Calculated properties

We ran ωB97X-D3(BJ) on the MoF6 + Zn(C2H5)2 → Mo(C2H5)F5 + Zn(C2H5)F ligand-exchange transition state in the gas phase (singlet path) and found that its Zn-F distance (forming bond) is 2.41 Å and its Zn-F Mayer bond order (forming bond) is 0.05.